Calculated properties

LiCoAs [P4/nmm, #129] by MACE-MPA-0 (machine-learned potential) -> E_f -0.50 eV atom⁻¹
SnC, two-dimensional crystal by PBE -> E_vac − E_CBM 3.42 eV